DFT results

low-density non-crystalline InGaZnO4 (mass density 5.53 g/cm³), O atom (neighbours Ga at 1.85 Å (which has 4 O), Zn at 1.92 Å (4 O), In at 2.14 Å (5 O), Zn at 2.42 Å (3 O); 2.54 Å from the defect) at an O vacancy (charge 0; the missing O was bonded to 1 Ga and 2 Zn; nearest metals Zn at 1.7 Å, Ga at 1.9 Å, Zn at 2.5 Å, Zn at 3.3 Å and Ga at 3.8 Å) | r2SCAN with a full core hole (remark: such values missed their lab check; a learned potential made the glass; it may ionize in a larger cell) | shift of the onset of the O K-edge absorption (relative to the same atom without the defect): -0.05 eV | shift of the centroid of the O K-edge absorption (relative to the same atom without the defect): -0.06 eV